DFT results

* In5Ag (space group P4/mmm): PBEsol volume 23.7 Å3/atom
* VTi3 (space group Cmcm): MEAM (force field) volume 17.1 Å3/atom